Simulation summary

| Formula | Symmetry | Method | Electrons per atom (filled shells, Y 4d) | Band centre from the Fermi level (filled shells, Y 4d) [eV] | Electrons per atom (filled shells, Hf 5d) | Band centre from the Fermi level (filled shells, Hf 5d) [eV] | Electrons per atom (filled shells, Rh 4d) | Band centre from the Fermi level (filled shells, Rh 4d) [eV] |
|---|---|---|---|---|---|---|---|---|
| HfRh2Y | No. 123 | DFT (r2SCAN) | 2.0 | -2.64 | 2.8 | -3.32 | 8.4 | -3.02 |